Calculated properties

PET-OMat-S (machine-learned potential) predicts that Ta$_2$Nb$_2$CN$_3$ (space group P3m1) (remark: doubtful: the cell and its end members may not have kept one structure) has an enthalpy of mixing ΔH$_{mix}$ from the P$\bar{6}$m2 end members TaNbN$_2$ and TaNbC$_2$ of -18.87 meV atom⁻¹.